Simulation summary

ωB97X-D3(BJ) gives gaseous ZrMeF2⁻ (singlet, anion of: difluoro(methyl)zirconium) a Zr-C distance of 2.258 Å, a Zr-F distance (center to ligand) of 1.958 Å, a smallest C-Zr-F angle of 116 degrees, a largest C-Zr-F angle of 120 degrees and a F-Zr-F angle of 125 degrees.
ωB97X-D3(BJ) gives gaseous ZrMe⁺ (triplet, cation of: methylzirconium) a Zr-C distance of 2.120 Å.
ωB97X-D3(BJ) predicts that the gas-phase formation of Zr(CH₃)Cl₃ and Al(CH₃)₂Cl from ZrCl₄ and Al(CH₃)₃ via ligand exchange has a Zr-C distance (new bond in the first product) of 2.17 Å, a Zr-C Mayer bond order (new bond in the first product) of 1.09, a Hirshfeld charge on the Zr in the first product of 0.66 e, a Al-Cl distance (new bond in the second product) of 2.11 Å, a Al-Cl Mayer bond order (new bond in the second product) of 1.14 and a Hirshfeld charge on the Al in the second product of 0.58 e.
ωB97X-D3(BJ) gives gaseous ZrMe4⁻ (doublet, anion of: tetramethylzirconium) a Zr-C distance (center to ligand) of 2.312 Å, a smallest C-Zr-C angle of 99 degrees and a largest C-Zr-C angle of 132 degrees.
ωB97X-D3(BJ) predicts that gaseous ZrEtCl2 (name: dichloro(ethyl)zirconium) has a Zr-C distance (center to ligand) of 2.186 Å, a Zr-Cl distance (center to ligand) of 2.351 Å, a C-Zr-Cl angle of 113 degrees and a Cl-Zr-Cl angle of 125 degrees.
PBE0-D3(BJ) predicts that gaseous Zr(vinyl)(NMe2)3 has a Zr-C distance (centre to ligand) of 2.258 Å, a Zr-N distance (centre to ligand) of 2.032 Å, an intrinsic atomic orbital charge on the central Zr of 1.35 e and a Bader charge on the central Zr of 2.34 e.
ωB97X-D3(BJ) gives gaseous ZrMe(OMe)⁻ (doublet, anion of: methoxo(methyl)zirconium) a Zr-C distance (center to ligand) of 2.271 Å, a Zr-O distance of 1.963 Å and a C-Zr-O angle of 141 degrees.
ωB97X-D3(BJ) gives the gas-phase formation of Zr(C₂H₅)Cl₃ and Zn(C₂H₅)Cl from ZrCl₄ and Zn(C₂H₅)₂ via ligand exchange a Zr-C distance (new bond in the first product) of 2.15 Å, a Zr-C Mayer bond order (new bond in the first product) of 1.04, a Hirshfeld charge on the Zr in the first product of 0.61 e, a Zn-Cl distance (new bond in the second product) of 2.11 Å, a Zn-Cl Mayer bond order (new bond in the second product) of 1.02 and a Hirshfeld charge on the Zn in the second product of 0.50 e.
ωB97X-D3(BJ) gives gaseous Zr(CF3)Cl3⁺ (doublet, rearranged, cation of: trichloro(trifluoromethyl)zirconium) a Zr-C distance of 3.505 Å and a shortest Zr-Cl distance of 2.266 Å.
PBE0-D3(BJ) predicts that gaseous Zr(CH2SiMe3)Cl3 has a Zr-C distance (centre to ligand) of 2.150 Å, a Zr-Cl distance (centre to ligand) of 2.334 Å, an intrinsic atomic orbital charge on the central Zr of 1.31 e and a Bader charge on the central Zr of 2.31 e.
PBE0-D3(BJ) predicts that gaseous Zr(CF3)(OMe)3 has a Zr-C distance (centre to ligand) of 2.334 Å, a Zr-O distance (centre to ligand) of 1.906 Å, an intrinsic atomic orbital charge on the central Zr of 1.52 e and a Bader charge on the central Zr of 2.54 e.
ωB97X-D3(BJ) gives gaseous Zr(CF3)(OMe)3⁻ (doublet, anion of: trimethoxo(trifluoromethyl)zirconium) a Zr-C distance (center to ligand) of 2.400 Å, a Zr-O distance (center to ligand) of 1.991 Å, a smallest C-Zr-O angle of 85 degrees, a largest C-Zr-O angle of 141 degrees, a smallest O-Zr-O angle of 105 degrees and a largest O-Zr-O angle of 144 degrees.